Crystal  Symmetry  System  Theory  Result
monoclinic HfO2  P2_1/c  Ti(Hf)–H(i) center, charge +1, C1 symmetry, atom: the defect's H, with 1 O, 1 Ti and 1 Hf as neighbours  r2SCAN meta-GGA  distance H···O (to the nearest acceptor that the O-H faces) 2.09 Å; distance O···O (to the nearest acceptor that the O-H faces) 2.78 Å; angle O-H···O (to the nearest acceptor that the O-H faces) 127 degrees
alpha-Al2O3  -  N(O)–H(i) center, charge +1, C1 symmetry  HSE06 at r2SCAN's lattice  distance H···O (to the nearest acceptor that the defect's H faces) 1.841 Å; bond length N-H (at the defect) 1.028 Å
bixbyite In2O3  Ia-3  Si(In)–H(i) center, charge +2, C1 symmetry, atom: the defect's H, with 1 O as neighbours  r2SCAN meta-GGA  distance H···O (to the nearest acceptor that the O-H faces) 1.76 Å; distance O···O (to the nearest acceptor that the O-H faces) 2.53 Å; angle O-H···O (to the nearest acceptor that the O-H faces) 133 degrees
monoclinic ZrO2  -  N(O)–H(i) center, charge +2, at a 3-fold site of O, C1 symmetry  RPBE at r2SCAN's lattice  distance H···O (to the nearest acceptor that the defect's H faces) 2.162 Å; bond length N-H (at the defect) 1.026 Å
alpha-quartz SiO2  -  N(O)–H(i) center, charge +1, C1 symmetry, atom: the defect's H, with 1 N as neighbours  r2SCAN meta-GGA  distance H···O (to the nearest acceptor that the N-H faces) 2.33 Å; distance N···O (to the nearest acceptor that the N-H faces) 3.26 Å; angle N-H···O (to the nearest acceptor that the N-H faces) 150 degrees